gadolinium- and cerium-doped Pca2_1 ZrO2 with the two dopants on 6.25% and 3.12% of the cation sites respectively and 1.56% of the O sites vacant for charge compensation, zero pressure, one Zr29Gd2CeO63 SQS; r2SCAN+rVV10; mean Born effective charge of Gd: 4.08 e; mean Born effective charge of Zr: 5.36 e; mean Born effective charge of Ce: 5.31 e; mean Born effective charge of O: -2.68 e
HfO2 in the tetragonal P42/nmc structure with Gd replacing 6.25% of the cations, charge-balanced by vacancies on 1.56% of the O sites, in-plane cell vectors of the polar phase's (001) plane scaled by +3% biaxial strain, own orientation of lowest energy, one special quasi-random Hf30Gd2O63 cell; r2SCAN+rVV10 (remark: the tetragonal cell is distorted, and is tetragonal only on average); mean Born effective charge of Gd: 3.98 e; mean Born effective charge of Hf: 5.12 e; mean Born effective charge of O: -2.56 e